First-principles data

At the r2SCAN level, the (100) surface of Sr3Cu4Zn4 (Immm) shows a work function φ of 3.44 eV.